* CsH2I in Pmmn, +2.4% biaxial strain in the (001) plane: HISS computed minimum direct energy gap 5.879 eV
* Ba₂LaNbO₆ in R3̄, No. 148, under biaxial strain of -0.8% in the (0001) plane: HISS+SOC computed minimum direct energy gap 5.476 eV
* Ga₂In₃As₃Sb₂ in Imm2, No. 44: HSE06 computed minimum direct energy gap 0.180 eV
* Sn2O3 in C2/m, +2% biaxial strain in the (001) plane: M08-HX computed minimum direct energy gap 5.439 eV
* Mg₂HgZn₃Se₆ in P3m1, No. 156: HSE06 computed minimum direct energy gap 1.420 eV, mh* (harmonic average over directions) 0.392 m_e
* InGaSTe in Pm, No. 6, under biaxial strain of -2% in the (001) plane: HSE06 computed minimum direct energy gap 1.653 eV
* Zn₂SSe in I4̄2d, No. 122, under biaxial strain of -0.5% in the (110) plane: LDA computed minimum direct energy gap 1.390 eV
* R-Nb₂O₅, +5.4% shear, axes [010] and [001]: r2SCAN+D3(BJ) computed minimum direct energy gap 3.323 eV; vs lab value: unstrained Nb2O5 (orthorhombic, Pbam): band gap 3.5 eV